PBE0-D3(BJ) predicts that the gas-phase reaction AsHCl2 → AsCl2 + H has a bond dissociation enthalpy at 298 K of 263.6 kJ/mol and a reaction entropy at 298 K and 1 bar of 112 J/(mol K). ωB97M-V/SMD//B3LYP-D4 predicts that the reaction H$_{2}$O + In(OH)$_{2}$(NH$_{2}$)(H$_{2}$O) → NH$_{3}$ + In(OH)$_{3}$(H$_{2}$O) in aqueous solution (un-ionized molecules at 1 M in pure water, without explicit solvation) (remark: checked against only a few measurements) has a Gibbs energy of reaction at 25 °C of 33.6 kJ/mol and an electronic energy of reaction of 47.5 kJ/mol. ωB97M-V//ωB97X-D3(BJ) predicts that gaseous InHI (name: hydridoiodoindium) has a In 5p share of the orbital emptied by vertical ionization of 31 %, a In 5s share of the orbital emptied by vertical ionization of 28 %, a I 5p share of the orbital emptied by vertical ionization of 21 %, a H 1s share of the orbital emptied by vertical ionization of 14 %, a share of the orbital emptied by vertical ionization that lies outside the free atoms' occupied shells of 6 % and a root-mean-square radius of the orbital emptied by vertical ionization of 2.1 Å. r2SCAN+rVV10 gives a C atom (in C4H12NSi; bonded to 2 H, N and C; one of 2 alike) of reacted SiH3(NEt2) (split into C4H12NSi (on Co and Si) and H (on Co and Si)) on pristine CoSi$_{2}$(111) terminated by a complete Si–Co–Si triple layer (surface coverage 0.91 nm⁻²) (remark: other products may be lower) a bond length C-H of 1.09 Å, a bond length C-N of 1.50 Å, a bond length C-C of 1.51 Å and a height above the adsorbate-free surface's top heavy atom of 2.9 Å. r2SCAN+rVV10 predicts that the etch step PF3(g) → F (on 2 Zn) + PF2 (on 1 O and 1 Zn) (PF3 breaking its P-F bond) on bare wz-ZnO(10$\bar{1}$0) slab (A$_{cell}$ = 1.34 nm²) (remark: the saddle covers only a later part of the step; charges from the smooth valence density) has a Bader charge of the reacting Zn atom at the transition state of 1.33 e, a Bader charge of the reacting O atom at the transition state of -1.44 e, a Bader charge of the reacting P atom at the transition state of 2.33 e and a Bader charge of the reacting F atom at the transition state of -0.74 e. B3LYP-D4/C-PCM with no outer waters gives aqueous [Hg(C3H4N2)(H2O)5]²⁺ (distorted octahedral, singlet, ligand bound by 1 ring N, protonated at ring N; ligand, in any protonation state: imidazole) a O-H bond length of the most positive H of 0.973 Å, a zero-point energy of 501.9 kJ/mol and a coordination number of Hg of 6. B2GP-PLYP-D3(BJ)//ωB97X-D3(BJ) gives gaseous Ir(hfac)(cod) (name: (1,5-cyclooctadiene)(hexafluoroacetylacetonato)iridium) (remark: not checked against measurements) a vertical ionization energy of 7.82 eV, an adiabatic ionization energy of 7.69 eV, a vertical electron affinity of 1.17 eV, an adiabatic electron affinity of 1.65 eV and an anion vertical detachment energy of 1.90 eV. r2SCAN predicts that an O atom (bonded to 2 Ga and 1 Zn; 2.91 Å from the defect) at an O vacancy holding one H (charge -1; as H on metal; the missing O was bonded to 3 Ga; nearest metals Ga at 1.8 Å, Ga at 2.2 Å, Ga at 2.4 Å, Ga at 2.8 Å and Zn at 3.2 Å) in non-crystalline In–Ga–Zn oxide with [In]:[Ga]:[Zn] = 1:4:1 (remark: not checked against measurements; a learned potential made the glass; it may ionize in a larger cell; metals trap two of the electrons, and in HSE06 such forms are almost never as stable as charge +1; without the cell's charged background, about 0.2 eV higher per unit of positive charge; with the core hole its sign may differ) has an initial-state O 1s binding-energy shift (relative to its element's mean in the defect-free film) of -0.03 eV and an initial-state O 1s binding-energy shift (relative to the same atom without the defect) of -0.19 eV. rev-vdW-DF2//r2SCAN+rVV10 predicts that the etch step HCl(g) → Cl (on 1 Mo) + H (on 2 Mo) (HCl splitting its H-Cl bond, starting over Mo and S) on monolayer MoS2, with one top S in 16 missing (1.40 nm² slab cell) (remark: not checked against measurements) has an adsorption energy before reaction (negative if bound) of -0.23 eV and a reaction energy (from the separated reactants to the product) of -0.10 eV. optB88-vdW//rev-vdW-DF2 predicts that the reaction Si3H8* + I* → SiH3SiH2SiH2* + HI* on Sc/Si-terminated ScSi(010) (axes c < a < b) (remark: the same calculation in rev-vdW-DF2 missed its lab check; the program warned about an electronic state; only an estimate, as no saddle converged) has an activation barrier from the separately adsorbed reactants of 2.54 eV. optB88-vdW//rev-vdW-DF2 gives the (211) surface of Al3Ta in I4/mmm (outer planes as cut: Al/Ta/Al/Al at depths of 0.0/0.4/0.8/1.3 Å, axes: 3.8 × 3.8 × 8.6 Å) (remark: not checked against measurements) a surface energy (at mid-range chemical potentials) of 2.16 J/m2. r2SCAN+rVV10 predicts that one NH3 molecule in amorphous SiO2 (at one cell's lowest site, centred 2.28 Å from the nearest atom of the undisturbed glass, closest contact N to Si 2.03 Å, at rest) (remark: a learned potential made the glass) has a harmonic wavenumber of the guest with the glass held still (7th highest mode) of 790 cm-1, a harmonic wavenumber of the guest with the glass held still (8th highest mode) of 740 cm-1, a harmonic wavenumber of the guest with the glass held still (9th highest mode) of 360 cm-1, a harmonic wavenumber of the guest with the glass held still (10th highest mode) of 250 cm-1, a harmonic wavenumber of the guest with the glass held still (11th highest mode) of 240 cm-1 and a harmonic wavenumber of the guest with the glass held still (12th highest mode) of 180 cm-1. LAK gives BaNi$_{2}$P$_{4}$ in I4/mmm (DFT-r2SCAN optimised crystal structure) a ballistic conductance per area (across the (001) plane) of 0.353 ×10¹⁵ S/m², a ballistic conductance per area (across the (100) plane) of 0.361 ×10¹⁵ S/m², a ballistic conductance per area (across the (110) plane) of 0.398 ×10¹⁵ S/m², a ballistic conductance per area (across the (101) plane) of 0.382 ×10¹⁵ S/m² and a ballistic conductance per area (across the (111) plane) of 0.398 ×10¹⁵ S/m². r2SCAN ΔSCF on r2SCAN+rVV10 geometries predicts that a surface Ir atom (bonded to O and 9 Ir, and to N of the adsorbate; 1.1 Å below the adsorbate-free surface's top heavy atom) beside intact adsorbed aniline on p(2×2)-O/Ir(111) (0.25 ML, fcc hollow) (surface coverage 0.98 nm⁻²) (remark: its lab check passed, but had no case like this; a bond of the surface opens) has a core-level Ir 4f7/2 binding energy (from the Fermi level, calibrated to one measured line) of 60.93 eV, a core-level Ir 4f7/2 binding-energy shift (relative to the substrate's own line) of 0.13 eV, an initial-state part of the Ir 4f7/2 shift (relative to the substrate's own line) of 0.07 eV and a final-state (screening) part of the Ir 4f7/2 shift (relative to the substrate's own line) of 0.06 eV. PW6B95-D3(BJ)//ωB97X-D3(BJ) predicts that the product complex of the gas-phase ligand exchange MoO2F2 + Al(CH3)3 → MoO2(CH3)F + Al(CH3)2F (singlet) (remark: not checked against measurements) has an enthalpy at 298 K relative to the separated reactants of -190.9 kJ/mol. r2SCAN gives a Ge dangling-bond center with three Ge-O back bonds near the interface of nitrided GeO$_{2}$ on (001)-oriented Ge (5.1 Å into the amorphous GeO2 from interface 1, total charge 0, reaction: Ge• + H2 → Ge-H + H) (remark: one path at one site in one model; a doubtful saddle; no saddle lies above both ends; not checked against measurements) an energy of the transition state relative to the neutral dangling bond alone and H2 in the gas of 1.03 eV. LAK + Landauer transport gives the Σ87 (11 -7 2)[11-2] symmetric tilt grain boundary in bcc Mo (remark: the same calculation in r2SCAN missed its lab check) a specific resistance of 0.872 fΩ m², a mean electron reflection probability of 50.1 % and a Landauer conductance per area of 0.5744 ×10¹⁵ S/m². rev-vdW-DF2//r2SCAN+rVV10 predicts that the reaction GeH2(g) → GeH2* (addition to dangling bonds; the Ge atom bridges the two sites) at the two atoms of one dimer (bare Si and bare Si) on (001)-oriented Si with an otherwise Cl-saturated 2×1 surface reconstruction (A$_{cell}$ = 2.36 nm²) (remark: not checked against measurements) has a reaction energy (from the separated reactants to the product) of -2.94 eV. rev-vdW-DF2 on r2SCAN+rVV10 geometries gives the reaction Ti-O + H2O → Ti-OH + H-O of one molecule with one Ti-O bond in amorphous TiSi2O6 (at one 1.79 Å bond picked as typical, with the attacked Ti bonded to 4 O, and the leaving O to 1 Si and 1 Ti at an angle of 165° to the bond) (remark: not checked against measurements; a learned potential made the glass; other bonds change too; the search is unsure in glasses with a metal; counted from a lower form of the glass) an energy of the molecule beside the bond before it reacts (relative to the free gas and the empty glass) of -0.73 eV. optB88-vdW//rev-vdW-DF2 predicts that the loss of one H atom from adsorbed CH$_{2}$CH to the Ru(0001) surface, leaving C$_{2}$H$_{2}$* and H* (remark: not checked against measurements) has a reaction energy (each species adsorbed separately) of -0.45 eV. r2SCAN + a Boltzmann size-effect model predicts that LiRuGa2 in Fm-3m ((001) top surface, current in that plane and perpendicular to [110], single crystal with fully diffuse surfaces) (remark: not checked against measurements; its bulk resistivity comes from a calculation that missed its lab check) has a thin-film resistivity at 295 K (5 nm thick) of 32.9 μΩ cm, a thin-film resistivity at 295 K (10 nm thick) of 27.9 μΩ cm and a thin-film resistivity at 295 K (20 nm thick) of 25.4 μΩ cm. r2SCAN-D4//ωB97X-D3(BJ) predicts that the gas-phase dissociative electron attachment e⁻ + BMe2(OSiH3) → BMe(OSiH3)⁻ (rearranged) + CH3 (remark: not checked against measurements) has a thermochemical threshold energy at 0 K of 2.29 eV. r2SCAN+rVV10//rev-vdW-DF2 gives cyclopentadienyl adsorbates on the Al/Sc-terminated Al$_{3}$Sc(111) surface (slab cell with a surface area of 1.16 nm²) (remark: not checked against measurements) a mean formation energy per adsorbate (0.9 per nm², against CH4(g) and H2(g)) of 5.09 eV, a mean formation energy per adsorbate (1.7 per nm², against CH4(g) and H2(g)) of 5.18 eV and a mean formation energy per adsorbate (2.6 per nm², against CH4(g) and H2(g)) of 5.28 eV. r2SCAN + a Boltzmann size-effect model gives BRh in P6$_{3}$/mmc ((11$\bar{2}$0)-oriented single crystal, current in the (11$\bar{2}$0) plane at 90° to [0001], completely diffuse boundary scattering at the surfaces) (remark: not checked against measurements; its bulk resistivity comes from a calculation that missed its lab check) a thin-film resistivity at 295 K (5 nm thick) of 28.7 μΩ cm, a thin-film resistivity at 295 K (10 nm thick) of 19.3 μΩ cm and a thin-film resistivity at 295 K (20 nm thick) of 14.1 μΩ cm. r2SCAN+rVV10 gives aluminum (111) surface, bare before adsorption, with 14.5 × 10¹⁴ O atoms/cm² adsorbed (0.83 nm² slab cell) (remark: this method missed its lab check on level shifts) a work function of 5.00 eV and a change in work function from the unmodified surface of 0.81 eV. ωB97M-V//ωB97X-D3(BJ) predicts that the gas-phase dissociation AlMe3(NH3)⁺ → AlMe2(NH3)⁺ + CH3 (remark: not checked against measurements) has a dissociation energy at 0 K of 0.53 eV. ωB97M-V/SMD//B3LYP-D4 with 12 explicit outer waters predicts that aqueous [MoO2(C4H3O6)(OH)(H2O)]²⁻ (octahedral, singlet, ligand bound by 1 alcohol O and 1 carboxyl O, protonated at alcohol O; ligand, in any protonation state: L-tartrate) has a total intrinsic atomic orbital charge on the outer waters of -0.38 e. transition-state theory on optB88-vdW//r2SCAN+rVV10 predicts that the reaction GeH4 → GeH3* + H* on amorphous Al$_{2}$O$_{3}$ with 7.2 OH/nm² (surface cell area 1.11 nm², p = 10 Pa) (remark: r2SCAN+rVV10 missed its lab check on sticking probabilities; includes a surface proton's move; one patch of a glass that a learned potential made; the slab has a lower form; with estimated vibrations) has a log10 of the rate constant of the reaction from the adsorbed state in s⁻¹ (250 °C) of 0.4. r2SCAN+rVV10 predicts that a short-circuited SrRuO$_{3}$/KNbO$_{3}$/SrRuO$_{3}$ (001) capacitor with a tetragonal P4mm film and SrO-terminated electrodes (17 cation planes thick, ending in NbO2, cubic perovskite SrRuO3 strained to fit the film, abrupt single-domain model, planes counted from the interface that the polarization points away from) (remark: not checked against measurements) has an out-of-plane polar cation-anion offset in cation plane 13 of 0.09 Å, an out-of-plane polar cation-anion offset in cation plane 14 of 0.05 Å, an out-of-plane polar cation-anion offset in cation plane 15 of 0.06 Å, an out-of-plane polar cation-anion offset in cation plane 16 of 0.01 Å and an out-of-plane polar cation-anion offset in cation plane 17 of -0.01 Å. ωB97M-V//ωB97X-D3(BJ) predicts that the exchange reaction MoO$_{2}$Br$_{2}$(g) + SiCl$_{4}$(g) → MoO$_{2}$BrCl(g) + SiBrCl$_{3}$(g) (remark: not checked against measurements) has a reaction enthalpy at 298 K of 11.4 kJ/mol, a Gibbs energy of reaction at 100 °C and 1 bar of 4.5 kJ/mol, a Gibbs energy of reaction at 200 °C and 1 bar of 2.6 kJ/mol, a Gibbs energy of reaction at 300 °C and 1 bar of 0.7 kJ/mol and a Gibbs energy of reaction at 400 °C and 1 bar of -1.2 kJ/mol. ωB97M-V//r2SCAN+rVV10 gives the reaction [C6H6N]* + HfI4 → I* + [C6H6N]HfI3 at a full inhibitor layer of aniline (bound by aniline + OH* → C6H6N* + H2O; 4.2 per nm²), less one molecule per cell, on amorphous HfO$_{2}$ with 6.7 OH/nm² (in-plane cell area 1.19 nm²) (remark: not checked against measurements; in the adsorbed product the ligand only bridges to the surface; one patch of a glass that a learned potential made) a reaction energy (from the separated reactants to the adsorbed products) of -0.48 eV. ωB97M-V/SMD//B3LYP-D4 gives the second transition state in the aqueous cleavage of the Si-O bond of Si(OH)2F-OSiH3 (a cluster model of SiO2) by water (helped by H2PO4⁻) (3 further explicit waters, etchant at 1 mol/L, associative path; at this point: H transfer) a Si-O Wiberg bond order (bond to the leaving group) of 0.68, an intrinsic atomic orbital charge on the central Si of 1.91 e and an intrinsic atomic orbital charge on the leaving O of -1.02 e.